{"compound": "Mo(110) clean surface", "system": "reaction N2H4 → NHNH2* + H* (dissociative adsorption), 1.12 nm² supercell", "method": "r2SCAN+rVV10", "Bader charge of the reacting Mo atom at the transition state [e]": 0.03, "Bader charge of the reacting N atom at the transition state [e]": -0.79, "Bader charge of the reacting H atom at the transition state [e]": 0.06}